r²SCAN+rVV10 with HSE06 band edges gives a vacancy on the C sublattice in CH$_{10}$AlFN$_2$O$_6$P$_2$ (Cmcm, #63) (chemical potentials set by the host's decomposition products) (remark: further charges may be stable) an energy of defect formation with the Fermi level at the gap centre of 2.16 eV.
r²SCAN with HSE06 band edges gives N incorporated on the O sublattice in SrLaMgTaO$_6$ (Pc, #7) (2a position (0.5, 0.03, 0.71), optimal growth conditions for forming this defect) (remark: further charges may be stable) an energy of defect formation with the Fermi level at the gap centre of 1.34 eV.
r²SCAN with HSE06 band edges gives P incorporated on the Ga sublattice in wurtzite gallium(III) nitride (P6$_3$mc, #186) (in the growth environment that most promotes this defect) (remark: further charges may be stable) an energy of defect formation with the Fermi level at the gap centre of 0.67 eV.
r²SCAN with HSE06 band edges gives C on N's site in β-Si3N4 (P63/m) (site 2c at 1/3 2/3 0.25, in the growth that favours it most) an energy of defect formation with the Fermi level at the gap centre of 1.53 eV.
r²SCAN+rVV10 with HSE06 band edges gives a Se self-interstitial in antifluorite sodium selenide (in the growth environment that most promotes this defect) (remark: further charges may be stable) an energy of defect formation with the Fermi level at the gap centre of 1.19 eV.
r²SCAN+rVV10 with HSE06 band edges predicts that O incorporated on the Se sublattice in zinc-blende cadmium selenide (F-43m, #216) (in the growth environment that most promotes this defect) has an energy of defect formation with the Fermi level at the gap centre of 0.84 eV.
r²SCAN with HSE06 band edges predicts that In incorporated on the Cd sublattice in ordered Hg$_{0.5}$Cd$_{0.25}$Zn$_{0.25}$S (I-42m, #121) (in the growth environment that most promotes this defect) has an energy of defect formation with the Fermi level at the gap centre of -0.39 eV.
r²SCAN with HSE06 band edges gives a vacancy on the Cu sublattice in ordered CuAlSe$_{0.5}$S$_{1.5}$ (C2, #5) (in the growth environment that most promotes this defect) an energy of defect formation with the Fermi level at the gap centre of -0.40 eV.
r²SCAN+rVV10 with HSE06 band edges gives Te vacancy in Mg2TeSe (P3m1) (in the growth that favours it most) (remark: further charges may be stable) an energy of defect formation with the Fermi level at the gap centre of 1.36 eV.
r²SCAN with HSE06 band edges gives a vacancy on the O sublattice in Ti$_3$O$_3$N$_2$ (Cm, #8) (lattice site 2a (0.91 0 0.56), host decomposition products as atomic reservoirs) (remark: further charges may be stable) an energy of defect formation with the Fermi level at the gap centre of 0.39 eV.
r²SCAN with HSE06 band edges predicts that a Ti self-interstitial in Ruddlesden-Popper Ca$_3$Ti$_2$O$_7$ (in the growth environment that most promotes this defect) (remark: further charges may be stable) has an energy of defect formation with the Fermi level at the gap centre of -4.59 eV.
r²SCAN with HSE06 band edges gives Si incorporated on the B sublattice in alpha-lithium orthoborate (in the growth environment that most promotes this defect) an energy of defect formation with the Fermi level at the gap centre of 1.06 eV.